Computed values

compound & space group & functional & remark & result \\
\hline
chalcopyrite copper indium sulfide (111) surface & - & r²SCAN+rVV10 & may be polar & surface energy σ 0.77 J m⁻² \\
VCs$_{2}$F$_{5}$ & Pnma & r²SCANh & - & site magnetic moment (max.) 1.51 μ_B; magnetisation μ$_{0M}$ 0.00 T; energetic preference for ferromagnetism over the lowest-lying alternative ordering -6 meV per magnetic atom \\